[HSE06 hybrid DFT] zincblende magnesium selenide, (111) biaxial strain, ε_∥ = +2.4%, ε_⊥ = 0: computed minimum direct band gap = 3.332 eV; vs lab value: unstrained MgSe (zincblende, F-43m): band gap = 4.0 eV
[WC] BeCdGeS3O (P1), -1% biaxial strain in the (010) plane: computed minimum direct band gap = 1.817 eV
[EV93] tellurium(VI) fluoride (Im-3m), at 8 GPa: computed minimum direct band gap = 5.451 eV
[DFT-LDA] Sr2HgI4 (R-3m), lattice fixed to that of Ca2HgI4: computed minimum direct band gap = 2.998 eV
[RS-DDH] LiSiNO (Pmmn): computed minimum direct band gap = 6.449 eV
[rMS-RPBEl] Ag2CdSiSe4 (I-42m), +1% uniaxial strain parallel to [001]: computed minimum direct band gap = 0.690 eV
[DFT (PBEsol)] Cd5OS4 (I-4m2): computed minimum direct band gap = 0.649 eV
[HISS+SOC] Cs2CaCd2S4 (C2/m), +2.4% uniaxial strain parallel to [100]: computed minimum direct band gap = 3.461 eV
[r2SCAN meta-GGA] Cd5S3Se2 (I-4m2): computed minimum direct band gap = 1.256 eV
[DFT-LDA] GeSi11 (P-4m2): computed minimum direct band gap = 0.546 eV
[DFT (PBEsol)] InAl2N3 (I-4m2), (001) biaxial strain, ε_∥ = +1%, ε_⊥ = 0: computed minimum direct band gap = 1.621 eV
[r2SCAN meta-GGA] Cd3SnS3Se (R3m) (remark: doubtful: the gap is so narrow that the bands may be crossed or inverted): computed minimum direct band gap = 1.263 eV